Computed values

According to r2SCAN+rVV10, Ag₃Ru₂As₅ (Pm) has a ΔHf of -0.22 eV atom⁻¹. At the r2SCAN level, GaAsSe (Pm) shows a ΔHf of -0.46 eV atom⁻¹. According to r2SCAN+rVV10, AgC₂Sb (P1̄) has a ΔHf of 0.04 eV atom⁻¹. At the r2SCAN level, Nb₂MgN₄ (P4₁22) shows a ΔHf of -1.07 eV atom⁻¹. According to r2SCAN, CoZn₂MgTe₄ (I4̄2m) has a ΔHf of -0.53 eV atom⁻¹. At the r2SCAN level, Cr2Si (Pnma) shows a ΔHf of -0.11 eV atom⁻¹. According to r2SCAN+rVV10, Ge₂S₄F (C2) has a ΔHf of -0.74 eV atom⁻¹. According to r2SCAN+rVV10, AlPtBiSe₄ (Pm) has a ΔHf of -0.50 eV atom⁻¹. According to r2SCAN, W₂TaGe (C2/m) has a ΔHf of -0.08 eV atom⁻¹. At the r2SCAN+U level, MoCoNi₂O₆ (P1̄) shows a ΔHf of -1.51 eV atom⁻¹. At the r2SCAN level, Pd₆B (P3̄m1) (non-spin-polarized) shows a ΔHf of -0.12 eV atom⁻¹. At the r2SCAN+rVV10 level, Ni₂CoZrP (Cmce) shows a ΔHf of -0.72 eV atom⁻¹. At the r2SCAN+U level, RhCu₂O₂F (P2₁/m) shows a ΔHf of -1.01 eV atom⁻¹. At the r2SCAN level, Cd₄Pt (R3̄m) (non-spin-polarized) shows a ΔHf of -0.10 eV atom⁻¹. According to r2SCAN+rVV10, WPtCl₆ (P1̄) has a ΔHf of -0.89 eV atom⁻¹. According to r2SCAN, Ti₂ZrC (Pmmn) has a ΔHf of -0.51 eV atom⁻¹. At the r2SCAN level, AlSrC₂ (C2/m) shows a ΔHf of -0.09 eV atom⁻¹. At the r2SCAN level, Hf5BAs3 (P63/mcm) shows a ΔHf of -0.95 eV atom⁻¹. At the r2SCAN+U+rVV10 level, Mo₂Co₂Te₂O₁₃ (P1) shows a ΔHf of -1.32 eV atom⁻¹. At the r2SCAN+rVV10 level, Bi2AlO5 (P21) shows a ΔHf of -1.89 eV atom⁻¹. According to r2SCAN, MoWBeZnN₄ (R3m) has a ΔHf of -0.67 eV atom⁻¹. According to r2SCAN+rVV10, VLa₂Te₅ (Pm) has a ΔHf of -1.32 eV atom⁻¹. At the r2SCAN+rVV10 level, GaZnSe₂ (Pm) shows a ΔHf of -0.73 eV atom⁻¹. According to r2SCAN, NiTi₅N (P4/mmm) has a ΔHf of -0.69 eV atom⁻¹. According to r2SCAN, CuAt (F4̄3m) has a ΔHf of 0.01 eV atom⁻¹. According to r2SCAN, ZnBeSe₂O₈ (P4̄) has a ΔHf of -1.21 eV atom⁻¹. At the r2SCAN level, Ca₂OSe (Pmmn) shows a ΔHf of -2.72 eV atom⁻¹. According to r2SCAN, MnZrSb (F4̄3m) has a ΔHf of -0.30 eV atom⁻¹. According to r2SCAN, In₅Ru₂Mg₃ (P2₁) has a ΔHf of -0.10 eV atom⁻¹. At the r2SCAN level, HfLa₂O₄ (Cmce) shows a ΔHf of -3.38 eV atom⁻¹. According to r2SCAN, CuBS₂ (R3̄m) has a ΔHf of 0.21 eV atom⁻¹. At the r2SCAN level, Ir₂TiO₆ (Pbcn) shows a ΔHf of -1.64 eV atom⁻¹.